Calculated properties

gas-phase reaction InMe2Cl + NH3 → InMeCl(NH2) + CH4 by r²SCAN-D4//PBE0-D3(BJ) (remark: not checked against measurements) -> molar enthalpy of reaction, Δ_rH_m, at 298 K -33.0 kJ/mol
vapor-phase ligand metathesis of SiH(CH$_{3}$)$_{3}$ with Si$_{2}$H$_{6}$ giving SiH$_{2}$(CH$_{3}$)$_{2}$ and CH$_{3}$SiH$_{2}$SiH$_{3}$ by CCSD(T)//ωB97X-D3(BJ) (remark: not checked against measurements) -> H(products) − H(reactants) at 298 K 6.1 kJ/mol